First-principles data

1. substitutional Zr on the W site in amorphous W2N, mean over sites: r2SCAN (remark: not checked against measurements; a learned potential made the glass; some hops end in hardly any well; some hops don't start from their lowest state; sites were chosen for an easy hop of the host's atom) migration barrier into a neighboring W vacancy 0.67 eV
2. substitutional P on the W site in amorphous WN, mean over sites: r2SCAN (remark: not checked against measurements; a learned potential made the glass; some hops don't start from their lowest state; sites were chosen for an easy hop of the host's atom) migration barrier into a neighboring W vacancy 0.91 eV
3. Al on W's site in amorphous W64B20N16, mean over sites: r2SCAN (remark: not checked against measurements; a learned potential made the glass; other atoms move most in some hops; some hops don't start from their lowest state; sites were chosen for an easy hop of the host's atom) migration barrier into a neighboring W vacancy 0.09 eV, vacancy-hop activation energy relative to W self-diffusion (migration barrier difference minus binding energy) -0.92 eV